DFT results

r2SCAN meta-GGA predicts that N on the O site in non-crystalline Si<sub>36.36</sub>N<sub>18.18</sub>O<sub>45.45</sub> (at.%) (mean over sites) (remark: the same calculation in HSE06 failed its lab check in oxides; a learned potential made the glass) has a (+/0) level relative to the valence band maximum of -0.16 eV and a (0/-) level relative to the valence band maximum of 1.28 eV. HSE06 hybrid DFT gives Mo on the Hf site in non-crystalline Hf<sub>16.67</sub>Si<sub>16.67</sub>O<sub>66.67</sub> (at.%) (mean over sites) (remark: this method failed its lab check; a learned potential made the glass) a (2+/+) level relative to the valence band maximum of 1.96 eV, a (2+/+) level's depth below the conduction band minimum of 3.98 eV, a (+/0) level relative to the valence band maximum of 2.85 eV, a (+/0) level's depth below the conduction band minimum of 3.08 eV, a (0/-) level relative to the valence band maximum of 3.76 eV and a (0/-) level's depth below the conduction band minimum of 2.18 eV. HSE06 hybrid DFT gives Nb on W's site in amorphous WO3 (mean over sites) (remark: this method failed its lab check; a learned potential made the glass) a (0/-) level relative to the valence band maximum of 1.20 eV and a (0/-) level's depth below the conduction band minimum of 2.56 eV. HSE06 hybrid DFT predicts that W on the Si site in non-crystalline Si<sub>33.33</sub>O<sub>66.67</sub> (at.%) (mean over sites) (remark: this method failed its lab check; a learned potential made the glass; HSE06 spreads holes too much in silica) has a (2+/+) level relative to the valence band maximum of 2.11 eV, a (2+/+) level's depth below the conduction band minimum of 5.38 eV, a (+/0) level relative to the valence band maximum of 4.08 eV, a (+/0) level's depth below the conduction band minimum of 3.42 eV, a (0/-) level relative to the valence band maximum of 6.07 eV and a (0/-) level's depth below the conduction band minimum of 1.42 eV. HSE06 hybrid DFT predicts that an interstitial Fe atom in non-crystalline Ti<sub>33.33</sub>O<sub>66.67</sub> (at.%) (mean over sites) (remark: this method failed its lab check; a learned potential made the glass; the carrier often lies away from the defect) has a (2+/+) level relative to the valence band maximum of 3.46 eV, a (2+/+) level's depth below the conduction band minimum of 0.78 eV, a (+/0) level relative to the valence band maximum of 3.64 eV and a (+/0) level's depth below the conduction band minimum of 0.60 eV. HSE06 hybrid DFT gives Se on the Ta site in non-crystalline Ta<sub>28.57</sub>O<sub>71.43</sub> (at.%) (mean over sites) (remark: this method failed its lab check; a learned potential made the glass) a (+/0) level relative to the valence band maximum of 2.84 eV, a (+/0) level's depth below the conduction band minimum of 2.04 eV, a (0/-) level relative to the valence band maximum of 1.38 eV, a (0/-) level's depth below the conduction band minimum of 3.51 eV, a (+/-) level relative to the valence band maximum of 2.11 eV and a (+/-) level's depth below the conduction band minimum of 2.77 eV. HSE06 hybrid DFT predicts that an interstitial B atom in non-crystalline Al<sub>40</sub>O<sub>60</sub> (at.%) (mean over sites) (remark: this method failed its lab check; a learned potential made the glass) has a (3+/2+) level relative to the valence band maximum of 4.32 eV, a (3+/2+) level's depth below the conduction band minimum of 1.14 eV, a (2+/+) level relative to the valence band maximum of 2.62 eV, a (2+/+) level's depth below the conduction band minimum of 2.84 eV, a (3+/+) level relative to the valence band maximum of 3.47 eV and a (3+/+) level's depth below the conduction band minimum of 1.99 eV. HSE06 hybrid DFT gives an interstitial C atom in non-crystalline Zr<sub>18.18</sub>Al<sub>18.18</sub>O<sub>63.64</sub> (at.%) (mean over sites) (remark: this method failed its lab check; a learned potential made the glass) a (2-/3-) level relative to the valence band maximum of 4.68 eV, a (2-/3-) level's depth below the conduction band minimum of 0.59 eV, a (3-/4-) level relative to the valence band maximum of 3.76 eV, a (3-/4-) level's depth below the conduction band minimum of 1.51 eV, a (4+/2+) level relative to the valence band maximum of 2.77 eV and a (4+/2+) level's depth below the conduction band minimum of 2.50 eV. HSE06 hybrid DFT predicts that V on Te's site in amorphous TeO2 (mean over sites) (remark: this method failed its lab check; a learned potential made the glass) has a (+/0) level relative to the valence band maximum of 1.78 eV, a (+/0) level's depth below the conduction band minimum of 2.14 eV, a (0/-) level relative to the valence band maximum of 2.34 eV and a (0/-) level's depth below the conduction band minimum of 1.58 eV. HSE06 hybrid DFT gives In on the Hf site in non-crystalline Hf<sub>33.33</sub>O<sub>66.67</sub> (at.%) (mean over sites) (remark: this method failed its lab check; a learned potential made the glass) a (-/3-) level relative to the valence band maximum of 4.40 eV and a (-/3-) level's depth below the conduction band minimum of 1.22 eV. HSE06 hybrid DFT predicts that an interstitial Na atom in non-crystalline La<sub>40</sub>O<sub>60</sub> (at.%) (mean over sites) (remark: this method failed its lab check; a learned potential made the glass; the carrier often lies away from the defect) has a (+/0) level relative to the valence band maximum of 3.99 eV and a (+/0) level's depth below the conduction band minimum of 0.77 eV. HSE06 hybrid DFT predicts that an interstitial Cu atom in non-crystalline Al<sub>25</sub>Hf<sub>12.5</sub>O<sub>62.5</sub> (at.%) (mean over sites) (remark: this method failed its lab check; a learned potential made the glass) has a (2+/+) level relative to the valence band maximum of 2.18 eV, a (2+/+) level's depth below the conduction band minimum of 3.55 eV, a (+/-) level relative to the valence band maximum of 4.74 eV and a (+/-) level's depth below the conduction band minimum of 0.99 eV.